Task: estimate the PBEsol result for rhombohedral CaAl2ZrO6 (R32, No. 155).
Answer: E_f -3.2 eV/atom